Calculated properties

| formula | system | method | remark | result |
|---|---|---|---|---|
| pyridine adsorbed on graphite(0001) | associative (non-dissociative) adsorption at 0.77 nm⁻² | r²SCAN+rVV10 | - | surface distortion energy 0.00 eV; adsorbate distortion energy 0.00 eV; adsorbate-surface interaction energy E_int at the adsorbed geometry -0.49 eV; nonlocal correlation contribution to the adsorption energy (dispersion) -0.34 eV |
| amorphous SiO2 with 4.1 F per nm² | etch step (*O)2SiF2 + NF3(g) → (*O)SiF3 + *ONF2 (NF3 breaking the Si-O back bond), at the Si that starts bonded to F at 1.56, F at 1.58, O at 1.60 and O at 1.61 Å, whose 1.61 Å bond breaks, 1.45 nm² cell | r²SCAN+rVV10 | this method missed its lab check on barriers; a lower path may exist; one patch of a glass that a learned potential made; one site of one small amorphous model; the surface is metastable, as it has a lower form | E_act (adsorbed reactants → TS) 2.01 eV; transition-state energy minus the sum of the isolated reactant energies 1.69 eV; E_a (reverse) 1.98 eV; overall energy barrier (largest rise from any state to a later one) 2.01 eV |
| free-standing brookite TiO2(111) slab with 4 cation layers | Miller indices referred to a 9.2 × 5.4 × 5.1 Å cell, 4 HF adsorbed per 74 Å² surface cell on each side | one-shot HSE06 on r²SCAN+rVV10 orbitals and geometries | not checked against measurements; these methods wrongly put other TiO2 phases below rutile | formation energy from bulk rutile (P42/mnm) and free HF molecules at 0 K -148.1 meV per cation; relative energy of the corresponding bulk phase (bulk rutile, P42/mnm, taken as zero) -42.7 meV per cation |
| gaseous GeCl(OH)3 | name: chlorotrihydroxygermane | binary-encounter-Bethe (BEB) theory on G0W0 levels//ωB97X-D3(BJ) | not checked against measurements | total ionisation cross section σ_ion for 200 eV electrons 9.64 Å²; total ionisation cross section σ_ion for 500 eV electrons 5.84 Å²; total ionisation cross section σ_ion for 1000 eV electrons 3.58 Å² |
| Al(N(CH3)2)2Cp adsorbed on Al/Ru-terminated RuAl(110) | - | optB88-vdW//rev-vdW-DF2 | the same calculation in rev-vdW-DF2 missed its lab check on binding energies; an adsorbate's ring lies on the surface, and has nearly left its metal | ΔG_ads (harmonic approximation, 200 °C, 10 Pa) -2.18 eV; ΔG_ads (harmonic approximation, 300 °C, 10 Pa) -1.80 eV; ΔG_ads (harmonic approximation, 400 °C, 10 Pa) -1.43 eV |
| amorphous InGaZnO_x (In/Ga/Zn molar ratio 3/1/1) | O atom (bonded to 3 In and 1 Ga; 3.13 Å from the defect) at interstitial H (charge +1; as a hydroxyl; nearest metals Zn at 2.4 Å, In at 2.6 Å, In at 2.7 Å, In at 2.8 Å and In at 3.4 Å) | r2SCAN meta-GGA | such values missed their lab check; a learned potential made the glass | ¹⁷O NMR quadrupolar coupling parameter C_Q 3.30 MHz; electric field gradient asymmetry parameter 0.46 |
| 4H-silicon carbide | complex formed by a substitutional Ga impurity at the Si site and interstitial F, 4H polytype, charge -1, spin 1/2, on the hexagonal site of Si, about C1 symmetry, nucleus: C with 3 Si at 1.83 to 1.89 Å, with the most spin | r²SCAN on HSE06 geometries | this charge is never the stable one | net unpaired spin inside the atomic Voronoi polyhedron 0.609 electrons |
| silver (111) surface, bare before adsorption, with 10.4 × 10¹⁴ S atoms/cm² adsorbed | reaction 1/2 S2(g) → S(surface), surface area of 0.86 nm² per cell | rev-vdW-DF2//r²SCAN+rVV10 | r2SCAN+rVV10 missed its lab check; a rebuilt layer, which a real surface needn't reach | mean ΔE_rxn from zero up to this coverage -1.07 eV; avg. reaction energy, initial coverage 7.0 nm⁻², final coverage as stated -0.88 eV |
| volume diffusion of fluorine in ruthenium | - | r2SCAN meta-GGA | this method missed its lab check | sum of migration energy and any defect formation energy 1.94 eV |
| In replacing Hf near the interface of an amorphous HfO2 layer on amorphous In3GaZn2O8 | interface 2, depth 1.2 Å into a-HfO2, 6 oxygen neighbors | HSE06 hybrid DFT | one site in one model; a metastable level; involves a charge at which the stack's own anions bond to each other; this method missed its lab check | (+1/0) charge transition level above the a-In3GaZn2O8 VBM 1.57 eV; E_C − E_t (+1/0, a-In3GaZn2O8) 0.69 eV; (+1/0) charge transition level above the a-HfO2 VBM 1.52 eV; E_C − E_t (+1/0, a-HfO2) 4.03 eV |
| sublimation 1/2 Ir2(cod)2Cl2(s) → IrC8ClH12(g) | molecular lattice, primitive orthorhombic, sp. gr. Pbca, Z = 8 | r²SCAN+rVV10//rev-vdW-DF2 | the same calculation in rev-vdW-DF2 missed its lab check on differences between like compounds | ΔE_sub (static, no vibrations) 203.3 kJ/mol; subl. enthalpy (298 K, ΔE_static − 2RT approximation) 198.4 kJ/mol |
| BPSG with an atomic ratio B:P:Si = 3:2:14 (modeled as Si28B6P4O75) | reaction Si-O + HCl → Si-Cl + H-O of one molecule with one Si-O bond, attack on Si bonded to 4 O, cleaving one typical 1.61 Å bond to O that bridges 2 Si at 147° | rev-vdW-DF2 on r²SCAN+rVV10 geometries | the same calculation in r2SCAN+rVV10 missed its lab check on reaction energies; the glass is a bond-switching model | ΔE_r with respect to the isolated gas molecule and the empty glass host (exothermic if < 0) 1.23 eV |